Calculated properties

Formula & Space group & Case & Method & Remark & Interstitial He–vacancy binding energy without zero-point correction (positive = attractive) [eV] & Zero-point-corrected vacancy binding energy E$_{bind}$ of interstitial He (ZPE from r2SCAN, positive when binding is favorable) [eV] \\
\hline
gold dialuminide & Fm-3m, cubic & He trapped at a vacancy of Au, He adjacent to 8 Al and 5 Au & PBEsol on rescaled r²SCAN geometries & not checked against measurements; a site further from the vacancy may bind it more & -0.08 & -0.09 \\
Al & Fm-3m & He trapped at a vacancy, He next to 12 Al & RPBE on rescaled r²SCAN geometries & not checked against measurements & 2.48 & 2.49 \\